Computed values

Formula; Method; Result
W Σ5(210) GB + B; our DFT code (PBE); "grain boundary energy per unit area -0.458 J m-2; work of separation W_sep 5.49 J m-2; E_seg (weakest-bound solute) -4.37 eV; grain boundary excess volume per unit area 0.480 Å"
Σ5(310) molybdenum bicrystal with two carbon atoms at the interface; our DFT code (PBE); "grain boundary energy per unit area -0.653 J m-2; embrittlement energy 0.066 eV per solute; grain boundary excess volume per unit area 0.428 Å"
(B, O)-codoped Σ5(310) GB in Mo; our DFT code (PBE); "grain boundary energy per unit area -1.24 J m-2; embrittlement energy 0.655 eV per solute; grain boundary excess volume per unit area 0.534 Å"
(Ni, Y)-codoped Σ5(310) GB in Al; VASP (PBEsol); "grain boundary energy per unit area -0.715 J m-2; work of separation W_sep 2.35 J m-2; E_seg -1.02 eV per solute"
Ti Σ7(21-30) with Cl; our DFT code (PBE); "grain boundary energy per unit area 0.312 J m-2; E_seg -0.721 eV per solute; E_seg (weakest-bound solute) -0.721 eV; grain boundary excess volume per unit area 0.596 Å"
(B, Zr)-codoped Σ5(210) GB in Fe; spin-polarised PBE; "grain boundary energy per unit area -1.95 J m-2; E_seg -2.02 eV per solute; E_seg (weakest-bound solute) -1.31 eV; grain boundary excess volume per unit area 1.27 Å"
(P, Y)-codoped Σ5(210) GB in Fe; spin-polarised PBE; "grain boundary energy per unit area -1.03 J m-2; E_seg -1.51 eV per solute; E_seg (weakest-bound solute) -1.00 eV; grain boundary excess volume per unit area 2.06 Å"
(Be, Zr)-codoped Σ5(310) GB in Ir; VASP (PBEsol); "grain boundary energy per unit area -0.206 J m-2; work of separation W_sep 5.61 J m-2; grain boundary excess volume per unit area 1.26 Å"
Ru (10-11) TB + Hf + Ni; DFT-PBE; "grain boundary energy per unit area -0.264 J m-2; work of separation W_sep 4.91 J m-2; embrittlement energy 0.348 eV per solute; E_seg (weakest-bound solute) -0.613 eV"
(B, Ti)-codoped Σ5(310) GB in Cu; VASP (PBEsol); "grain boundary energy per unit area -1.07 J m-2; E_seg -1.32 eV per solute; grain boundary excess volume per unit area 1.14 Å"
Ni Σ5(310) with Bi; DFT-PBE; "grain boundary energy per unit area -0.117 J m-2; E_seg -1.70 eV per solute; embrittlement energy 1.78 eV per solute; E_seg (weakest-bound solute) -1.70 eV"
Ni Σ5(310) GB + Cl; VASP (PBEsol); "grain boundary energy per unit area -0.125 J m-2; E_seg -1.84 eV per solute; embrittlement energy 2.87 eV per solute; E_seg (weakest-bound solute) -1.84 eV"
Σ5(310) tantalum bicrystal with two silicon atoms at the interface; our DFT code (PBE); "grain boundary energy per unit area -0.959 J m-2; embrittlement energy -0.893 eV per solute; grain boundary excess volume per unit area 0.810 Å"
Al Σ11(113) with two Co; VASP (PBEsol); "grain boundary energy per unit area -0.148 J m-2; E_seg -0.380 eV per solute; grain boundary excess volume per unit area 0.475 Å"
(B, Hf)-codoped Σ5(310) GB in Ni; our DFT code (PBE); "grain boundary energy per unit area -1.06 J m-2; E_seg -1.43 eV per solute; embrittlement energy -0.654 eV per solute"
Σ5(310) molybdenum bicrystal with two boron atoms at the interface; DFT-PBE; "grain boundary energy per unit area -2.02 J m-2; work of separation W_sep 5.44 J m-2; E_seg (weakest-bound solute) -3.76 eV; grain boundary excess volume per unit area 0.479 Å"